At the PBE+U level, Fe2O3 (Cm, monoclinic) shows a largest atomic moment of 3.80 μB, a magnetisation of 0.00 T and a lead of parallel spins over the best other order of -277 meV per magnetic atom. Measurements on Fe2O3 (α, corundum, R-3c) find an ordered moment of 5 μB (for Fe). Measurements on Fe2O3 (γ, maghemite, spinel, Fd-3m) find a saturation magnetisation of 0.503 T (298 K, approximate, bulk value).
At the HSE06 level, scheelite SrWO4 (I41/a) shows a calculated band gap of 6.06 eV.
At the r2SCAN+U level, FeO (P21/c, monoclinic) shows a density of 4.73 g/cm³ and an energy above competing phases of 63 meV/atom. When FeO (Fm-3m) is measured, the density is 6 g/cm³ (300 K).
According to r2SCAN, Ca2Co3O8 (R-3m) has a formation energy of -1.82 eV per atom.
According to vdW-DF-cx, La2GaI2 (P-3m1, trigonal) has a magnetic moment of 0.00 μB per atom.
According to r2SCAN, LiGdPb6 (Fm-3m, cubic) has a density of 10.25 g/cm³, an energy above competing phases of 14 meV/atom and a cohesive energy of 3.07 eV/atom.
According to HSEsol, Y2GeCl2 (P-3m1) has a calculated band gap of 0.42 eV.
According to r2SCAN+rVV10, Ag17Te2 (P-1, triclinic) (nonmagnetic calculation) has a volume of 19.2 Å³ per atom.